crystal  system  theory  remark  C 1s binding energy (referenced to the vacuum level of the adsorbate-free surface, calibrated to one measured line) [eV]
(101) face of alpha-cristobalite SiO2 with 2.4 O-bound trimethylsilyl groups and 2.4 OH groups per square nanometre  C atom (in C4H12N2Sn, which has no bond to the surface; bonded to 3 H and N; one of 4 alike) of reacted Sn(NMe2)4 (split into C4H12N2Sn (with no bond to the surface), C2H6N (on Si) and C3H9N (with CH3 from the slab, with no bond to the surface)), coverage 0.61 per nm²  r2SCAN ΔSCF on r2SCAN+rVV10 geometries  its lab check passed, but had no case like this; one of several forms of this termination; other products may be lower  289.89